| compound | case | functional | remark | result |
|---|---|---|---|---|
| wet-etch step in which H3PO4 in water breaks the Ge-F bond of Ge(OH)3-F | 3 further explicit waters, etchant at 1 mol/L, associative path | ωB97M-V/C-PCM//B3LYP-D4 | this method missed its lab check | relative Gibbs energy of the pre-reactive complex (25 °C, separated reactants as zero) 8.2 kJ mol⁻¹; first transition-state Gibbs energy referenced to infinitely separated reactants (germanium–oxygen bond formation and 2 hydrogen transfers, 25 °C) 26.3 kJ mol⁻¹; G_rel of the intermediate (adduct, 25 °C, separated reactants as reference) -8.7 kJ mol⁻¹; relative Gibbs energy of TS2 (Ge-F cleavage and H transfer, 25 °C, separated reactants = 0) 32.1 kJ mol⁻¹; relative free energy of the product complex (PC) at 25 °C, with the sum of the isolated reactants set to zero 33.6 kJ mol⁻¹ |
| the aqueous cleavage of the Si-H bond of Si(OSiH3)3-H (a cluster model of silicon's native oxide) by water (helped by H3PO4) | 3 further explicit waters, etchant at 1 mol/L, associative path | r²SCAN-D4/SMD//B3LYP-D4 | this method missed its lab check | relative Gibbs energy of the pre-reactive complex (25 °C, separated reactants as zero) 31.8 kJ mol⁻¹; G_rel of the intermediate (adduct, 25 °C, separated reactants as reference) 78.2 kJ mol⁻¹; Gibbs free energy of TS2 (Si–H cleavage and 2 H transfers) relative to the separated reactants at 25 °C 90.3 kJ mol⁻¹; relative free energy of the product complex (PC) at 25 °C, with the sum of the isolated reactants set to zero -63.8 kJ mol⁻¹ |
| the aqueous cleavage of the Hf-O bond of Hf(OH)3-OHf(OH)3 (a cluster model of HfO2) by H3PO4 | 3 further explicit waters, etchant at 1 mol/L, a path on which the metal first binds the new group | ωB97M-V/C-PCM//B3LYP-D4 | this method missed its lab check; includes the metal's uptake of water; the metal may hold too few waters; forms with a further bridge, which can be much lower, were left out | relative Gibbs energy of the pre-reactive complex (25 °C, separated reactants as zero) -114.9 kJ mol⁻¹; Gibbs free energy change at 25 °C from the separated reactants to transition state 1 (Hf-O bond-forming step) -82.1 kJ mol⁻¹; G(intermediate) − G(separated reactants) at 25 °C (bond intact, new non-aqua ligand on the metal) -139.4 kJ mol⁻¹; Gibbs free energy of TS2 (Hf–O bond cleavage) relative to the separated reactants at 25 °C -86.9 kJ mol⁻¹; relative free energy of the product complex (PC) at 25 °C, with the sum of the isolated reactants set to zero -88.6 kJ mol⁻¹ |
| germanium–hydrogen bond cleavage by NH3 in aqueous media for germanium modeled as a GeH(GeH3)2–H cluster | 3 further explicit waters, etchant at 1 mol/L, direct path with no adduct | PBE0-D3(BJ)/SMD//B3LYP-D4 | this method missed its lab check | relative Gibbs energy of the pre-reactive complex (25 °C, separated reactants as zero) 25.6 kJ mol⁻¹; Gibbs free energy of the intermediate (bond cleaved, new group on the central atom) relative to the separated reactants at 25 °C 155.7 kJ mol⁻¹; free energy at 25 °C of the second activated complex (2 hydrogen transfers) relative to the sum of the individual reactant free energies 162.6 kJ mol⁻¹; relative free energy of the product complex (PC) at 25 °C, with the sum of the isolated reactants set to zero 51.7 kJ mol⁻¹ |
| aqueous Ge(OH)2F-OGe(OH)3 + H2O2 reaction (Ge–O cleaved, etchant O–O bond preserved, GeO2 cluster model) | 3 further explicit waters, etchant at 1 mol/L, associative path | ωB97M-V/C-PCM//B3LYP-D4 | this method missed its lab check | relative Gibbs energy of the pre-reactive complex (25 °C, separated reactants as zero) 21.7 kJ mol⁻¹; Gibbs free energy of the first transition state (Ge-O bond formation and H transfer) relative to the separated reactants at 25 °C 24.2 kJ mol⁻¹; relative free energy ΔG of the adduct IM1 at 25 °C (separated reactants taken as zero) 30.4 kJ mol⁻¹; free energy of the hydrogen-transfer transition state TS2 with respect to the isolated reactants at 25 °C 31.8 kJ mol⁻¹; relative Gibbs energy of the adduct INT2 (25 °C, separated reactants as zero) 27.4 kJ mol⁻¹; TS3 free energy vs. free reactants (Ge-O bond rupture, 25 °C) 34.3 kJ mol⁻¹ |
| aqueous cleavage of the Si-H bond of Si(SiH3)3-H (a cluster model of silicon) by HF2⁻ with NH4⁺ | 3 further explicit waters, etchant at 1 mol/L, its parts already together, associative path | PBE0-D3(BJ)/SMD//B3LYP-D4 | this method missed its lab check | relative Gibbs energy of the pre-reactive complex (25 °C, separated reactants as zero) 28.2 kJ mol⁻¹; Gibbs free energy change at 25 °C from the separated reactants to transition state 1 (Si-F bond-forming step) 86.6 kJ mol⁻¹; G_rel of the intermediate (adduct, 25 °C, separated reactants as reference) 72.9 kJ mol⁻¹; ΔG(TS2, Si–H cleavage + H transfer) vs. separated reactants at 25 °C 87.2 kJ mol⁻¹; relative free energy of the product complex (PC) at 25 °C, with the sum of the isolated reactants set to zero -10.5 kJ mol⁻¹ |
| aqueous oxidation of the Si-H bond of Si(SiH3)(PH2)(OH)-H (a cluster model of silicon with phosphorus) by H2O2 | 3 further explicit waters, etchant at 1 mol/L, multistep oxidation | ωB97M-V/C-PCM//B3LYP-D4 | this method missed its lab check | relative Gibbs energy of the pre-reactive complex (25 °C, separated reactants as zero) 24.0 kJ mol⁻¹; G_rel of the intermediate (adduct, 25 °C, separated reactants as reference) 82.6 kJ mol⁻¹; TS2 free energy relative to the sum of the isolated reactants (H-O forms as Si-H and O-O break with H transfer, T = 25 °C) 125.6 kJ mol⁻¹; relative free energy of the product complex (PC) at 25 °C, with the sum of the isolated reactants set to zero -427.5 kJ mol⁻¹ |
| OH⁻-induced splitting of Ga(OH)F(H2O)-OGa(OH)2(H2O) (Ga2O3 model cluster) at its Ga–O bond under aqueous conditions | 3 further explicit waters, etchant at 1 mol/L, hydrolysis | ωB97M-V/C-PCM//B3LYP-D4 | this method missed its lab check; includes the metal's uptake of water; the metal may hold too few waters; forms with a further bridge, which can be much lower, were left out | relative Gibbs energy of the pre-reactive complex (25 °C, separated reactants as zero) -83.7 kJ mol⁻¹; transition-state Gibbs energy with respect to the separated reactants (Ga–O scission, 25 °C) -62.9 kJ mol⁻¹; relative free energy of the product complex (PC) at 25 °C, with the sum of the isolated reactants set to zero -66.4 kJ mol⁻¹ |
| OH⁻-induced splitting of Ga(OH)2(H2O)-AsH2 (GaAs model cluster) at its Ga–As bond under aqueous conditions | 2 further explicit waters, etchant at 1 mol/L, hydrolysis | ωB97M-V/C-PCM//B3LYP-D4 | this method missed its lab check; includes the metal's uptake of water; the metal may hold too few waters | relative Gibbs energy of the pre-reactive complex (25 °C, separated reactants as zero) -82.9 kJ mol⁻¹; free energy of activation for step 1 (Ga-As bond rupture with Ga-O bond formation) relative to the separate reactants at 25 °C 4.7 kJ mol⁻¹; Gibbs energy of the intermediate relative to the separated reactants (with the bond broken and no new group other than water on the metal, 25 °C) -10.6 kJ/mol; free energy of the hydrogen-transfer transition state TS2 with respect to the isolated reactants at 25 °C -9.0 kJ mol⁻¹; relative free energy of the product complex (PC) at 25 °C, with the sum of the isolated reactants set to zero -61.9 kJ mol⁻¹ |
| the aqueous cleavage of the Ga-O bond of Ga(OH)2(H2O)-OZn(OH)(H2O)2 (a cluster model of an oxide of In, Ga, Zn or Sn, such as IGZO or ITO) by HF2⁻ | 3 further explicit waters, etchant at 1 mol/L, a path on which the metal first binds the new group | LC-ωPBE-D3(BJ)/SMD//B3LYP-D4 | this method missed its lab check; includes the metal's uptake of water; the metal may hold too few waters; forms with a further bridge, which can be much lower, were left out | relative Gibbs energy of the pre-reactive complex (25 °C, separated reactants as zero) -14.4 kJ mol⁻¹; Gibbs free energy change at 25 °C from the separated reactants to transition state 1 (Ga-F bond-forming step) 5.8 kJ mol⁻¹; G(intermediate) − G(separated reactants) at 25 °C (bond intact, new non-aqua ligand on the metal) -9.4 kJ mol⁻¹; Gibbs free energy of TS2 (Ga–O bond cleavage) relative to the separated reactants at 25 °C 10.4 kJ mol⁻¹; relative free energy of the product complex (PC) at 25 °C, with the sum of the isolated reactants set to zero -3.0 kJ mol⁻¹ |
| aqueous cleavage of the Ti-N bond of Ti(OOH)(OH)2-NHTi(OH)3 (a cluster model of titanium nitride in peroxide) by HO2⁻ (keeping its O-O bond) | 3 further explicit waters, etchant at 1 mol/L, a path on which the metal first binds the new group | ωB97M-V/SMD//B3LYP-D4 | this method missed its lab check; includes the metal's uptake of water; the metal may hold too few waters; forms with a further bridge, which can be much lower, were left out | relative Gibbs energy of the pre-reactive complex (25 °C, separated reactants as zero) -41.4 kJ mol⁻¹; G_rel of the 1st intermediate (intact bond, new metal-bound group other than H2O, T = 25 °C, referenced to separated reactants) -37.7 kJ mol⁻¹; free energy at 25 °C of the second activated complex (2 hydrogen transfers) relative to the sum of the individual reactant free energies -12.5 kJ mol⁻¹; Gibbs free energy change at 25 °C from the separated reactants to the second intermediate, with the bond intact and a new non-water ligand on the metal center -52.4 kJ mol⁻¹; Gibbs energy at 25 °C of the third activated complex (formation of the Ti–O bond and transfer of hydrogen) taking the separated reactants as zero -41.2 kJ mol⁻¹; Gibbs energy ΔG at 25 °C of the third intermediate referenced to the separated reactants (uncleaved bond, new ligand other than water at the metal centre) -69.2 kJ mol⁻¹ |
| H3PO4-aided Si-O hydrolysis step in aqueous etching of Hf silicate (cluster model Si(OH)3-OHf(OH)3) | 3 further explicit waters, etchant at 1 mol/L, associative path | ωB97M-V/SMD//B3LYP-D4 | this method missed its lab check; includes the metal's uptake of water; the metal may hold too few waters; forms with a further bridge, which can be much lower, were left out | relative Gibbs energy of the pre-reactive complex (25 °C, separated reactants as zero) -81.0 kJ mol⁻¹; Gibbs free energy of the first transition state (Si-O bond formation and H transfer) relative to the separated reactants at 25 °C 3.9 kJ mol⁻¹; relative free energy ΔG of the adduct IM1 at 25 °C (separated reactants taken as zero) -1.8 kJ mol⁻¹; free energy of the hydrogen-transfer transition state TS2 with respect to the isolated reactants at 25 °C 5.6 kJ mol⁻¹; relative Gibbs energy of the adduct INT2 (25 °C, separated reactants as zero) 0.8 kJ mol⁻¹; relative free energy of the product complex (PC) at 25 °C, with the sum of the isolated reactants set to zero -73.1 kJ mol⁻¹ |